Computed values

K2CdSnS4 in No. 5, (100) face, 7.1 Å film by HSE06 hybrid DFT → calculated energy band gap 2.92 eV [observed: bulk K2CdSnS4 (monoclinic): band gap = 2.2 eV]